Computed values

compound  space group  system  method  remark  formation energy (E$_F$ = E$_g$/2) [eV]
orthorhombic Ag$_2$GeTe$_2$S  Cmc2$_1$, no. 36  S-on-Ge antisite, in the growth environment that most promotes this defect  r2SCAN+rVV10 with HSE06 band edges  further charges may be stable  1.69